DFT results

* Nb$_{2}$TiRe [P2/m]: DFT (PBEsol) volume 16.2 Å³/atom